Calculated properties

Crystal & Space group & Method & Result \\
\hline
orthorhombic RhSiV & Pnma, orthorhombic & r2SCAN & d$_{NN}$(Rh–Si) 2.36 Å; d$_{NN}$(V–Si) 2.59 Å \\
tetragonal GaMg$_4$Sc$_5$ & P4/mmm, tetragonal & r2SCAN & d$_{NN}$(Sc–Ga) 2.94 Å; d$_{NN}$(Sc–Mg) 3.08 Å \\